DFT results

Within HSE06 ΔSCF on r2SCAN+rVV10 geometries, a surface Hf atom (bonded to 6 O, and to N of the adsorbate; 1.9 Å below the adsorbate-free surface's top heavy atom) beside intact adsorbed pyridine on (-111)-oriented monoclinic HfO2 with a hydroxylated surface holding 2.3 terminal OH, 2.3 bridged OH and 2.3 H2O per square nanometre (adsorbate coverage of 0.76 per nm²) (remark: its lab check passed, but had no case like this; its calibration, in a metal, may not carry over; less sure for a transition metal in a compound) is found to have a BE(Hf 4f7/2) relative to E_vac of the surface prior to adsorption (single-line experimental calibration) of 21.07 eV.